Fr2N2Br in C2/m by r2SCAN+rVV10 → N 2p-band center vs. VBM (occupied states) -7.36 eV, Br 4p-band center vs. VBM (occupied states) -4.57 eV
Sr₂O(CN₂) in #166, Si atom occupying a N lattice site, under the most favorable growth conditions for the defect by r2SCAN with HSE06 band edges → E_f(q = +2, EF = E_VBM) 1.31 eV
Y₂OCl₂ in #12 by r2SCAN+rVV10 → E_form -2.82 eV atom⁻¹
Nb-Fe-Pd compound Nb₂FePd₉ in #123 by r2SCAN+SOC → MCA constant 0.28 MJ/m³, magnetic anisotropy energy (MAE) 0.32 meV per magnetic atom
Na₂MnBr₂Cl₂ in #65 by r2SCAN+SOC → mL(Mn) with the spin axis along [0.17 1 0] 0.013 μB, orbital magnetic moment of manganese with spins along c 0.008 μB
Zn₅Se₄S in #156, mobile electrons by HSE06+SOC → Seebeck coefficient (1e+18 cm⁻³ doping, 600 K) -341 μV K⁻¹, Seebeck coefficient (1e+19 cm⁻³ doping, 600 K) -156 μV K⁻¹, Seebeck coefficient (1e+20 cm⁻³ doping, 600 K) -51 μV K⁻¹
Ti5TaIn2 in I4/mmm by r2SCAN+SOC → orbital magnetic moment of tantalum with spins along c -0.009 μB
potassium lithium platinum oxide (KLi₆PtO₆) in #166 by DFT (r2SCAN) → magnon stiffness 358 meV Å², exchange stiffness constant Aex 1.0 pJ/m
LiHSeO₃ in #19 by DFT (r2SCAN) → Li rms displacement from equilibrium along a, ⟨u_a²⟩^(1/2), at 298 K 0.145 angstrom, b-axis RMS displacement of Li at 298 K 0.143 angstrom, root-mean-square displacement of lithium along the c axis at 298 K 0.124 angstrom, H rms displacement from equilibrium along a, ⟨u_a²⟩^(1/2), at 298 K 0.172 angstrom, b-axis RMS displacement of H at 298 K 0.158 angstrom, root-mean-square displacement of hydrogen along the c axis at 298 K 0.198 angstrom
film of Pb₂ZrTiO₆ (110) (I4mm) [perovskite (100)] on Cu₂ZnSnSe₄ (100) (I4̄) by r2SCAN+rVV10 with HSE06 band edges (remark: this method missed its lab check) → Ec(film) - Ec(substrate) 2.09 eV
film of Zr₃GeO₈ (001) (I4̄2m) on ZrS₃ (001) (P2₁/m) by r2SCAN+rVV10 with HSE06 band edges → Ev(film) - Ev(substrate) -1.74 eV, Ec(film) - Ec(substrate) 2.01 eV
titanium vanadium carbide (Ti₃VC₄) in #65 by DFT (r2SCAN) → vibrational Helmholtz free energy at 600 K 3 meV atom⁻¹
manganese tantalum sulfide (MnTaS₄) in #10 by r2SCAN+SOC → MCA constant 0.034 MJ/m³, magnetic anisotropy energy (MAE) 0.025 meV per magnetic atom, μ₀H_K 0.23 T, dimensionless magnetic hardness (κ) 0.55, theoretical maximum energy product 29 kJ/m³
yttrium manganese nickel silicide (YMnNiSi₂) in #119 by DFT (r2SCAN) → magnetic Curie temperature 330 K
EuHPO₄ in #14 by r2SCAN+U → magnetic Curie temperature 3.4 K, MFA critical temperature Tc 11 K, paramagnetic Curie–Weiss temperature 11 K, total magnon bandwidth W_mag 1.5 meV, magnon stiffness 0.80 meV Å², exchange stiffness constant Aex 0.03 pJ/m
SrYAgTe₂S in #63 by HSE06+SOC → intrinsic carrier concentration ni at T = 600 K 5e+13 per cm³